Simulation summary

r2SCAN+rVV10 predicts that an inhibitor layer of (dimethylamino)trimethylsilane (bound by SiMe3(NMe2) → SiC5H14N* + ½ H2) on bare (110) face of molybdenum (surface cell area 1.54 nm², 0.7 molecules nm⁻²) has a mean Si-Mo bond length to the surface of 3.17 Å, a mean C-Mo bond length to the surface of 2.38 Å, a mean N-Mo bond length to the surface of 2.38 Å, a mean net Bader charge of the largest adsorbed fragment per molecule of -0.61 e and a change in surface dipole moment per simulation cell from the uninhibited surface (positive when its positive end faces outward) of 0.82 e Å.